Relaxed structures from a DFT study of a Ga vacancy near the interface of HfO2 on GaN(0001)

They can include metastable forms and reference structures, such as a clean host or a free molecule. Learned potentials proposed many of the starting structures, and made any amorphous part.

A periodic cell (Ga149H8Hf72N150O146, charge +1), relaxed in HSE06:
525
Lattice="11.037 11.47 0 -11.92 11.47 0 0.3635 -0.1144 23.3649" pbc="T T T"
N -2.527 2.602 0.094
N 2.57 3.974 0.124
N -6.585 6.384 0.122
N 4.893 6.39 0.123
N 1.838 7.027 0.138
N -1.228 7.872 0.099
N -10.484 10.251 0.111
N 0.996 10.254 0.116
N -5.195 11.891 0.08
N 6.281 11.891 0.088
N -2.965 14.072 0.088
N 5.338 14.847 0.086
N -6.137 14.852 0.078
N 2.129 15.446 0.116
N 1.397 18.494 0.145
N -1.668 19.341 0.097
N 0.57 1.592 0.213
N -0.504 4.725 0.157
N -4.479 8.635 0.21
N 7 8.637 0.209
N -7.31 9.343 0.217
N 4.167 9.346 0.221
N 0.132 13.058 0.192
N -0.94 16.192 0.154
N -3.47 5.637 0.276
N -2.146 10.925 0.332
N 9.331 10.925 0.333
N -3.909 17.109 0.273
N -8.251 12.449 0.376
N 3.228 12.448 0.369
Ga 4.379 4.576 0.706
Ga 0.555 8.431 0.699
Ga -2.66 9.078 0.722
Ga 3.932 16.039 0.72
Ga 0.114 19.895 0.699
Ga -3.101 20.545 0.721
Ga -0.747 2.915 0.822
Ga 1.257 5.268 0.787
Ga -1.646 6.111 0.826
Ga -5.637 10.077 0.84
Ga 5.841 10.078 0.844
Ga -8.68 10.588 0.752
Ga 2.799 10.597 0.766
Ga -3.431 12.315 0.784
Ga 8.044 12.315 0.789
Ga -1.182 14.38 0.822
Ga -4.367 15.26 0.776
Ga 7.105 15.258 0.781
Ga 0.822 16.73 0.8
Ga -2.083 17.578 0.824
Ga -4.848 6.86 0.946
Ga 3.554 7.61 0.889
Ga -6.518 13.1 0.855
Ga 4.952 13.096 0.872
Ga -9.672 13.673 0.894
Ga 1.807 13.67 0.899
Ga -5.287 18.332 0.943
Ga 3.116 19.075 0.889
Ga -11.815 11.38 0.985
Ga -0.334 11.386 0.989
N 4.453 4.577 2.709
N 0.512 8.394 2.707
N -2.597 9.136 2.725
N -8.751 10.658 2.748
N 4.003 16.044 2.721
N 0.072 19.859 2.707
N -3.036 20.605 2.725
N -0.798 3.006 2.796
N -3.902 3.815 2.758
N 1.351 5.322 2.754
N -1.703 6.103 2.784
N 3.577 7.62 2.82
N -5.653 9.978 2.798
N 5.828 9.976 2.8
N 2.731 10.667 2.761
N -3.448 12.233 2.752
N 8.031 12.233 2.759
N -6.529 13.015 2.789
N 4.94 13.01 2.805
N 1.829 13.727 2.834
N -1.239 14.473 2.792
N -4.34 15.286 2.753
N 0.917 16.786 2.764
N -2.141 17.571 2.78
N -5.252 18.327 2.848
N 3.136 19.088 2.818
N -4.814 6.857 2.85
N -0.373 11.415 2.886
N -9.641 13.728 2.857
N -0.812 22.88 2.885
Ga 0.515 1.747 3.431
Ga -2.577 2.537 3.409
Ga 2.7 4.068 3.352
Ga -0.397 4.807 3.406
Ga -3.461 5.589 3.427
Ga 4.892 6.338 3.421
Ga 1.795 7.109 3.393
Ga -1.255 7.898 3.379
Ga -4.347 8.666 3.408
Ga 7.132 8.667 3.407
Ga -7.419 9.412 3.395
Ga 4.058 9.419 3.402
Ga 0.984 10.14 3.422
Ga -2.166 10.912 3.408
Ga 9.309 10.91 3.409
Ga -5.201 11.743 3.42
Ga 6.271 11.743 3.428
Ga -8.298 12.44 3.351
Ga 3.17 12.448 3.406
Ga -3.013 14.006 3.405
Ga -6.117 14.808 3.381
Ga 5.355 14.805 3.392
Ga 2.256 15.528 3.401
Ga -0.834 16.27 3.409
Ga -3.896 17.06 3.424
Ga 4.447 17.801 3.425
Ga 1.356 18.57 3.395
Ga -1.695 19.362 3.379
Ga 0.541 21.602 3.417
Ga 0.066 13.217 3.462
N 2.763 4.31 5.288
N -8.132 12.278 5.279
N -6.103 14.783 5.346
N 5.361 14.778 5.349
N 0.276 1.698 5.353
N -0.398 4.827 5.379
N -3.47 5.594 5.381
N 4.919 6.364 5.373
N 1.81 7.125 5.362
N -1.264 7.89 5.354
N -4.347 8.648 5.367
N 7.13 8.649 5.366
N -7.427 9.389 5.359
N 4.048 9.405 5.362
N 0.956 10.162 5.378
N -2.148 10.925 5.365
N 9.315 10.916 5.368
N -5.201 11.705 5.367
N 6.262 11.709 5.372
N 3.163 12.458 5.358
N 0.059 13.231 5.402
N -3.015 13.996 5.372
N 8.448 13.999 5.378
N 2.265 15.532 5.362
N -0.828 16.286 5.375
N -3.905 17.064 5.379
N 4.47 17.818 5.373
N 1.372 18.576 5.363
N -1.706 19.352 5.354
N 0.508 21.613 5.38
Ga 4.535 4.585 6.012
Ga 1.327 5.374 6.034
Ga -1.714 6.121 6.013
Ga -4.804 6.872 6.006
Ga 6.689 6.876 6.007
Ga 3.582 7.633 5.998
Ga 0.487 8.396 6.017
Ga 8.885 9.137 6.023
Ga -2.589 9.153 6.021
Ga -5.667 9.917 5.998
Ga 5.808 9.921 5.999
Ga -8.776 10.611 6.017
Ga 2.724 10.676 5.995
Ga -0.38 11.438 5.995
Ga -3.44 12.208 6.013
Ga 8.017 12.206 6.017
Ga -6.488 13.002 5.987
Ga 4.93 12.98 5.969
Ga 1.837 13.736 5.98
Ga -1.255 14.511 6.031
Ga -4.326 15.279 5.995
Ga 7.119 15.281 5.997
Ga 4.031 16.038 5.99
Ga 0.935 16.795 6.006
Ga -2.137 17.571 6.009
Ga 3.141 19.08 5.998
Ga 0.048 19.829 6.019
Ga -0.839 22.843 6.023
Ga -0.861 3.09 6.065
N 4.495 4.574 7.938
N -5.679 9.912 7.948
N 5.801 9.91 7.949
N -8.768 10.662 7.947
N 2.716 10.676 7.942
N -0.385 11.454 7.948
N -6.528 12.968 7.912
N 4.941 12.964 7.909
N 1.837 13.738 7.925
N -4.337 15.268 7.947
N 7.136 15.272 7.949
N 4.043 16.04 7.933
N -0.824 3.056 8.018
N 1.366 5.343 7.981
N -1.707 6.105 7.977
N -4.807 6.875 7.967
N 6.676 6.873 7.967
N 3.576 7.625 7.96
N 0.481 8.387 7.975
N -2.59 9.158 7.979
N 8.888 9.15 7.98
N 11.087 11.438 7.959
N -3.451 12.195 7.965
N 8.023 12.193 7.97
N -1.251 14.517 8.004
N 0.936 16.801 7.974
N -2.146 17.57 7.973
N 3.135 19.091 7.96
N 0.042 19.849 7.976
N 2.27 2.267 8.14
Ga 2.734 4.103 8.547
Ga -8.267 12.43 8.528
Ga 3.175 12.471 8.536
Ga -6.107 14.747 8.548
Ga 5.358 14.743 8.536
Ga 2.283 15.516 8.545
Ga 0.466 1.731 8.609
Ga -3.483 5.597 8.587
Ga 4.909 6.368 8.6
Ga 1.815 7.138 8.613
Ga -1.288 7.887 8.646
Ga -4.354 8.66 8.633
Ga 7.121 8.661 8.636
Ga -7.429 9.394 8.599
Ga 4.042 9.412 8.595
Ga 0.939 10.187 8.564
Ga -2.123 10.928 8.638
Ga 9.336 10.917 8.647
Ga -5.218 11.679 8.588
Ga 6.243 11.685 8.585
Ga 0.09 13.221 8.592
Ga -3.027 13.975 8.584
Ga 8.428 13.975 8.592
Ga -0.827 16.315 8.638
Ga -3.917 17.065 8.586
Ga 4.462 17.82 8.595
Ga 1.375 18.585 8.608
Ga -1.728 19.346 8.647
Ga 0.493 21.641 8.58
Ga -0.397 4.856 8.659
N 2.758 4.042 10.48
N -3.504 5.587 10.535
N -7.452 9.414 10.55
N 4.026 9.415 10.549
N 0.933 10.198 10.497
N -5.224 11.671 10.528
N 6.253 11.669 10.529
N -8.283 12.475 10.452
N 3.197 12.478 10.458
N -6.109 14.725 10.465
N 5.368 14.723 10.46
N 2.317 15.506 10.48
N -3.945 17.056 10.533
N 0.488 21.665 10.506
N 0.549 1.76 10.572
N 4.875 6.355 10.561
N 1.794 7.119 10.589
N -1.294 7.882 10.602
N -4.368 8.676 10.584
N 7.11 8.674 10.587
N -2.103 10.936 10.6
N 9.371 10.933 10.605
N 0.121 13.234 10.564
N -3.032 13.953 10.552
N 8.442 13.953 10.557
N -0.82 16.325 10.647
N 4.434 17.824 10.559
N 1.353 18.586 10.588
N -1.736 19.348 10.602
N -0.38 4.857 10.657
Ga 2.36 2.266 11.122
Ga -0.819 3.03 11.082
Ga 4.524 4.531 11.125
Ga 1.461 5.285 11.142
Ga -4.817 6.893 11.146
Ga 6.665 6.892 11.148
Ga 0.464 8.453 11.122
Ga -8.776 10.712 11.087
Ga 2.703 10.72 11.082
Ga 1.924 13.737 11.124
Ga -1.249 14.496 11.069
Ga -4.371 15.254 11.057
Ga 7.098 15.256 11.057
Ga 4.078 15.997 11.118
Ga 1.022 16.747 11.133
Ga 0.022 19.913 11.124
Ga 3.562 7.658 11.194
Ga -3.48 12.138 11.167
Ga 7.992 12.136 11.171
Ga -6.525 12.961 11.16
Ga 4.948 12.96 11.16
Ga 3.12 19.122 11.192
Ga -1.785 6.126 11.301
Ga -2.604 9.161 11.337
Ga 8.873 9.154 11.341
Ga -5.709 9.938 11.269
Ga 5.766 9.938 11.268
Ga 11.128 11.441 11.265
Ga -0.343 11.451 11.251
Ga -2.22 17.588 11.297
O -0.889 2.787 12.923
O 2.055 5.274 12.946
H 8.853 9.247 12.895
H -2.629 9.252 12.892
O -8.983 11.033 12.863
O 2.499 11.03 12.863
O -1.329 14.257 12.917
O -4.41 15.147 12.922
O 7.068 15.149 12.924
O -7.129 15.693 12.945
O 4.351 15.694 12.943
O 1.611 16.741 12.943
O 2.485 2.394 13.008
O -5.076 6.891 12.985
O 6.402 6.887 12.986
O 0.632 8.628 12.992
O -6.568 12.745 12.955
O 4.92 12.742 12.96
O 2.053 13.865 13.017
O 0.19 20.098 12.992
O 0.327 0.084 13.127
O -2.216 6.243 13.072
O 3.391 7.863 13.075
O -5.838 9.92 13.126
O 5.642 9.917 13.127
O -0.111 11.556 13.12
O -3.62 12.08 13.086
O 7.861 12.078 13.089
O -2.658 17.711 13.069
O 2.948 19.335 13.073
Hf 1.534 7.052 13.898
Hf -3.108 13.937 13.9
Hf 8.365 13.937 13.904
Hf 1.093 18.518 13.893
Hf 0.691 1.935 13.989
Hf 0.251 13.405 13.982
Hf -5.05 5.096 14.089
Hf -5.487 16.564 14.09
Hf -6.34 8.037 14.182
Hf 5.139 8.036 14.184
Hf -8.006 12.295 14.171
Hf 3.473 12.297 14.167
Hf 3.339 4.347 14.341
Hf -10.254 10.202 14.337
Hf 1.225 10.207 14.333
Hf 2.895 15.813 14.334
O 4.701 6.03 14.614
Hf -4.6 11.084 14.62
Hf 6.875 11.084 14.62
O 4.258 17.503 14.612
O -0.037 5.992 14.691
O -0.48 17.46 14.688
Hf -2.048 6.188 15.009
O -4.668 9.009 14.981
O 6.812 9.008 14.982
O -2.94 15.567 15.047
Hf -2.489 17.659 15.006
O -2.495 4.096 15.05
O -10.042 12.282 15.148
O 1.431 12.28 15.146
O 1.479 3.419 15.195
O -8.399 10.457 15.165
O 3.077 10.46 15.167
O 1.037 14.887 15.196
O -1.022 1.838 15.364
O 2.416 5.918 15.427
O -1.462 13.309 15.36
O -7.951 14.004 15.447
O 3.529 14.003 15.45
O 1.973 17.385 15.422
O 1.446 8.29 15.476
O -6.355 11.856 15.544
O 5.123 11.856 15.546
O -4.179 13.174 15.5
O 7.297 13.173 15.501
O 1.004 19.759 15.473
O -4.046 6.292 15.558
O -4.487 17.761 15.558
O -0.156 10.167 15.795
O -5.9 15.558 15.779
O 5.58 15.559 15.778
O -0.593 21.64 15.8
O -2.939 10.736 15.868
O 8.539 10.737 15.87
O -7.194 8.38 16.106
O 4.284 8.382 16.106
O -1.79 7.945 16.223
O -2.232 19.416 16.223
Hf 0.698 4.956 16.332
Hf 0.256 16.424 16.328
Hf -3.639 8.868 16.659
Hf 7.839 8.869 16.661
Hf -1.202 11.655 16.676
Hf 10.272 11.653 16.679
Hf -5.9 13.692 16.699
Hf 5.573 13.693 16.699
Hf -2.101 3.146 16.898
O -1.497 5.27 16.857
Hf -7.289 10.384 16.856
Hf 4.188 10.389 16.856
Hf -2.542 14.614 16.895
O -1.94 16.739 16.854
Hf 2.984 7.127 17.008
Hf -9.389 13.683 17.04
Hf 2.088 13.688 17.041
Hf 2.542 18.592 17.004
O -5.249 10.164 17.141
O 6.23 10.165 17.142
Hf -0.001 8.59 17.165
Hf -0.442 20.058 17.168
O 4.655 5.865 17.317
O 4.215 17.334 17.317
O 2.434 4.343 17.357
Hf -4.797 5.459 17.413
O 1.992 15.819 17.356
Hf -5.237 16.93 17.412
O 0.844 1.22 17.547
O 0.735 6.603 17.504
O 0.404 12.689 17.546
O 0.296 18.072 17.498
O -0.103 3.624 17.627
O -4.374 14.919 17.571
O 7.103 14.918 17.572
O -0.545 15.091 17.622
O -8.37 11.986 17.708
O 3.108 11.989 17.709
O -4.556 7.498 17.89
O 6.919 7.499 17.889
O 2.065 8.898 17.862
O 1.625 20.366 17.859
O -2.112 12.916 18.032
O 9.367 12.917 18.036
O -7.494 14.292 18.1
O 3.985 14.296 18.101
O -0.844 10.201 18.184
O -1.29 21.671 18.186
O 5.674 12.39 18.349
O -5.803 12.389 18.35
O -3.278 9.575 18.668
O 8.197 9.576 18.671
Hf 3.833 4.728 18.797
O -3.067 5.789 18.826
O 4.419 9.849 18.85
Hf 3.389 16.2 18.8
O -3.509 17.264 18.825
Hf -1.101 5.617 18.863
O -7.059 9.847 18.851
Hf -1.543 17.088 18.86
O 3.069 6.714 19.078
O -1.048 7.643 19.121
O 2.628 18.187 19.074
O -1.472 19.114 19.117
Hf 0.05 2.263 19.197
Hf -5.098 10.562 19.165
Hf 6.378 10.567 19.166
Hf -0.388 13.735 19.195
O -6.049 16.308 19.239
O 5.428 16.31 19.242
O 2.133 2.739 19.335
O 1.691 14.211 19.329
Hf -7.578 12.613 19.614
Hf 3.896 12.617 19.616
O -1.844 15.191 19.65
O -1.403 3.719 19.654
Hf -3.565 7.588 19.708
Hf -8.622 8.916 19.715
Hf 2.852 8.928 19.718
Hf -4.016 19.059 19.712
Hf -1.826 10.476 19.947
Hf 9.647 10.475 19.949
O -0.071 0.561 20.307
O -0.513 12.033 20.306
O -5.039 8.908 20.431
O 6.436 8.912 20.433
O -9.141 10.701 20.36
O 2.338 10.709 20.364
O -3.554 11.633 20.425
O 7.921 11.634 20.431
O -6.197 11.528 20.738
O 5.278 11.53 20.739
O -6.365 13.97 20.693
O 5.113 13.972 20.695
O 1.358 5.116 20.779
O 1.352 7.893 20.845
O 0.922 16.588 20.779
O 0.917 19.362 20.854
O 3.907 4.702 20.954
O -2.437 8.741 20.993
O 3.468 16.172 20.954
O -2.878 20.205 20.988
O -1.411 5.897 21.074
O -7.474 7.923 21.132
O 4 7.932 21.132
Hf -5.752 15.872 21.145
Hf 5.721 15.874 21.149
O -1.852 17.367 21.071
O -4.587 6.457 21.179
O -0.319 9.867 21.248
O -5.036 17.928 21.179
O -0.763 21.334 21.247
O 0.2 2.842 21.301
Hf -0.639 7.831 21.295
O -8.963 12.942 21.337
O 2.516 12.948 21.33
O -0.241 14.314 21.294
O -3.981 14.876 21.276
O 7.495 14.877 21.283
Hf -1.076 19.297 21.291
Hf 2.144 3.34 21.427
Hf 2.641 6.441 21.422
Hf 1.702 14.812 21.435
Hf 2.202 17.907 21.435
Hf -4.816 12.804 21.488
Hf 6.656 12.805 21.496
Hf -10.476 11.406 21.606
Hf 1 11.415 21.615
Hf -1.48 3.924 21.678
Hf -1.916 15.394 21.677
Hf -5.693 8.018 22.06
Hf 5.779 8.025 22.064
H -3.648 17.23 22.648
H -3.209 5.758 22.651
H -1.673 10.807 22.688
H 9.8 10.811 22.689
H -7.953 12.447 22.724
H 3.536 12.44 22.717
